MgCu2Ga (space group P63/mmc)
functional: r²SCAN
volume-specific absorption cross-section σ_abs/V of a small sphere in H₂O (400–700 nm): 18 μm²/μm³
volume-specific absorption cross-section σ_abs/V of a small sphere in H₂O (700–1350 nm): 4.9 μm²/μm³

Mn₄GeSiC₂ (space group P6̄m2)
functional: r²SCAN
volume-specific absorption cross-section σ_abs/V of a small sphere in H₂O (400–700 nm): 10 μm²/μm³
volume-specific absorption cross-section σ_abs/V of a small sphere in H₂O (700–1350 nm): 2.6 μm²/μm³

MgRhIr2 (space group Imma)
functional: r²SCAN
volume-specific absorption cross-section σ_abs/V of a small sphere in H₂O (400–700 nm): 13 μm²/μm³
volume-specific absorption cross-section σ_abs/V of a small sphere in H₂O (700–1350 nm): 2.5 μm²/μm³

YAuGa (space group Pnma)
functional: r²SCAN
volume-specific absorption cross-section σ_abs/V of a small sphere in H₂O (400–700 nm): 20 μm²/μm³
volume-specific absorption cross-section σ_abs/V of a small sphere in H₂O (700–1350 nm): 6.0 μm²/μm³

BiAs3 (space group R-3m)
functional: r2SCAN+rVV10
volume-specific absorption cross-section σ_abs/V of a small sphere in H₂O (400–700 nm): 11 μm²/μm³
volume-specific absorption cross-section σ_abs/V of a small sphere in H₂O (700–1350 nm): 4.5 μm²/μm³

Sc2Rh2Ga3Al (space group Cm)
functional: r²SCAN
volume-specific absorption cross-section σ_abs/V of a small sphere in H₂O (400–700 nm): 18 μm²/μm³
volume-specific absorption cross-section σ_abs/V of a small sphere in H₂O (700–1350 nm): 6.0 μm²/μm³

V7Ga3H2 (space group Cmmm)
functional: r²SCAN
volume-specific absorption cross-section σ_abs/V of a small sphere in H₂O (400–700 nm): 13 μm²/μm³
volume-specific absorption cross-section σ_abs/V of a small sphere in H₂O (700–1350 nm): 4.0 μm²/μm³

Sr-Pt-Bi compound SrPtBi (space group Pnma)
functional: r2SCAN+rVV10
volume-specific absorption cross-section σ_abs/V of a small sphere in H₂O (400–700 nm): 15 μm²/μm³
volume-specific absorption cross-section σ_abs/V of a small sphere in H₂O (700–1350 nm): 5.9 μm²/μm³

Zr2Ti2GeSi (space group P4mm)
functional: r²SCAN
volume-specific absorption cross-section σ_abs/V of a small sphere in H₂O (400–700 nm): 13 μm²/μm³
volume-specific absorption cross-section σ_abs/V of a small sphere in H₂O (700–1350 nm): 4.9 μm²/μm³

Ba-Cu-Ag compound Ba₄CuAg₃ (space group Pmm2)
functional: r²SCAN
volume-specific absorption cross-section σ_abs/V of a small sphere in H₂O (400–700 nm): 37 μm²/μm³
volume-specific absorption cross-section σ_abs/V of a small sphere in H₂O (700–1350 nm): 7.8 μm²/μm³

SrRu₂GeN (space group Cmcm)
functional: r²SCAN
volume-specific absorption cross-section σ_abs/V of a small sphere in H₂O (400–700 nm): 14 μm²/μm³
volume-specific absorption cross-section σ_abs/V of a small sphere in H₂O (700–1350 nm): 6.1 μm²/μm³

Mg (space group I4/mmm)
functional: r²SCAN
volume-specific absorption cross-section σ_abs/V of a small sphere in H₂O (400–700 nm): 4.2 μm²/μm³
volume-specific absorption cross-section σ_abs/V of a small sphere in H₂O (700–1350 nm): 0.80 μm²/μm³